Simulation summary

At the r²SCAN+rVV10 level, a top Hf atom (originally bonded to 6 F; already out on the surface, 6.3 Å from its lattice site) carrying 1 Cl (the surface has 1 F fewer) on fluorinated monoclinic HfO2(-111), with 18.3 F per nm² (in a rebuilt form of the surface, 1.31 nm² cell) (remark: the surface has many rebuilt forms, and lower ones may exist; the surface is metastable, as it has a lower form) shows a Bader net atomic charge (NAC) of Hf of 2.77 e, an outward shift of the Hf atom of 0.00 Å, a shortest Hf–surface bond length of 2.18 Å and a number of surface bonds retained by the Hf atom of 3.